Simulation summary

- Au2Cu3 (space group I4/mmm), (101) surface, 9.0 Å film: AM05 (remark: doubtful: it includes the strain energy of another functional's geometry) surface energy σ 1.8 J/m2 [experiment: Cu0.6Au0.4 (alloy): mean surface energy 0.93 J/m² (1123 K)]